- am-InGaZnO$_{4}$, O atom (bonded to 1 Ga and 2 Zn; to 1 Ga and 3 Zn without the defect; 3.63 Å from the defect) at interstitial H (charge -1; as a hydroxyl; nearest metals In at 2.5 Å, Ga at 2.6 Å, Ga at 2.7 Å, In at 2.8 Å and Ga at 2.9 Å): r²SCAN (remark: such values missed their lab check; a learned potential made the glass; metals trap two of the electrons, and in HSE06 such forms are almost never as stable as charge +1) quadrupole coupling C_Q of ¹⁷O 4.83 MHz, field-gradient asymmetry η 0.36